{"compound": "GaNbO4", "space_group": "C2/m", "system": "(001) surface, ending in 2 O over Ga", "method": "r2SCAN", "displacement of surface oxygen atoms away from the middle of the slab [angstrom]": 0.02}